Calculations on F-substituted rutile GeO₂ (P42/mnm) ([F] = 1.5×10²¹ cm⁻³, 2.08% of O sites) (neutral dopants in a periodic supercell, undoped r2SCAN lattice parameters) with r2SCAN (remark: not checked against measurements) yield an average relative lattice constant change expected on relaxing the supercell of 0.442 %, a relative change in lattice parameter c on relaxing the cell of 0.519 %, a basal-plane strain upon cell relaxation of 0.404 %, a fractional lattice constant change divided by dopant number density of 2.96 Å³ and a theoretical ΔEg from dopant-induced strain only of -0.187 eV.
Calculations on the reaction ZrCl4 → ZrCl3* + Cl* (dissociative adsorption) on clean, OH-free siloxane surface of α-quartz SiO₂(0001) (1.44 nm² supercell) with HSE06-D3(BJ)//r²SCAN+rVV10 with a ωB97M-V cluster correction (remark: r2SCAN+rVV10 missed its lab check on barriers; may be largely strain) yield an activation energy from the adsorbed state of 3.76 eV, a TS energy relative to isolated reactants of 3.24 eV and an overall energy barrier (largest rise from any state to a subsequent one) of 3.76 eV.